First-principles data

We ran r2SCAN ΔSCF on an In atom (neighbours O at 2.12, 2.17, 2.17, 2.22, 2.26 and 2.27 Å; nearest metal Ga at 2.97 Å) in a-InGaZnO4 (defect-free, quenched sample 8) (remark: not checked against measurements; a learned potential made the glass) and found that its In 3d XPS binding energy shift vs. the mean over In atoms in the defect-free film is 0.30 eV.